formula & case & method & remark & result \\
\hline
amorphous W$_{33}$Ni$_{25}$B$_{17}$P$_{25}$ (at.%) & - & DFT (r2SCAN) & a learned potential made the glass & phonon heat capacity C$_v$(500 K) in the harmonic approximation 0.275 J/g·K; phonon heat capacity C$_v$(600 K) in the harmonic approximation 0.280 J/g·K \\
amorphous (SiO$_2$)$_{0.68}$(MgO)$_{0.32}$ & - & r²SCAN+rVV10 & a learned potential made the glass & ⟨Z*⟩ of Mg 2.03 e; ⟨Z*⟩ of O -1.67 e; ⟨Z*⟩ of Si 3.16 e \\
amorphous Al$_2$O$_3$–ZrO$_2$ (90.5 mol% Al$_2$O$_3$, 9.5 mol% ZrO$_2$) & - & DFT (r2SCAN) & a learned potential made the glass & static dielectric constant 9.561 \\
amorphous In56Si25Sn11Zn8 oxide & - & r²SCAN+rVV10 & a learned potential made the glass; this method failed its lab check; its conductivities tend to be low & Allen–Feldman (AF) thermal conductivity at T = 300 K 0.647 W m-1 K-1; thermal diffusivity coefficient at 300 K 0.277 mm²/s \\
amorphous (Ta$_2$O$_5$)$_{0.391}$(HfO$_2$)$_{0.438}$(Al$_2$O$_3$)$_{0.172}$ & - & r²SCAN+rVV10 & a learned potential made the glass & ⟨Z*⟩ of Al 3.15 e; ⟨Z*⟩ of Hf 5.04 e; ⟨Z*⟩ of O -2.35 e; ⟨Z*⟩ of Ta 5.80 e \\
amorphous C64Si17H14N5 at 2.744 g/cm³ & - & r²SCAN+rVV10 & a learned potential made the glass; the glass is under strong stress; this method failed its lab check; its conductivities tend to be low & κ$_{AF}$ at 600 K 1.77 W m-1 K-1 \\
InGaZnO$_4$ glass & Re-for-In substitution, mean of the individual site values & hybrid DFT (HSE06) & this method failed its lab check; a learned potential made the glass; only 1 of 6 sites gave a value & effective correlation energy U_eff at q = 0 -0.40 eV \\
amorphous (SiO$_2$)$_{0.767}$(Al$_2$O$_3$)$_{0.111}$(ZrO$_2$)$_{0.122}$ & - & r²SCAN+rVV10 & a learned potential made the glass & 300 K min. thermal conductivity (Cahill-Pohl) 1.0 W m-1 K-1; Cahill–Pohl κ$_{min}$ in the high-temperature limit 1.2 W m-1 K-1; longitudinal sound velocity 5.84 km s⁻¹; transverse sound velocity v$_t$ 3.46 km s⁻¹ \\